First-principles data

compound  space group  functional  remark  surface energy [J/m²]
As₃RbZn₄(001)  #123  DFT (r2SCAN)  may be polar  0.7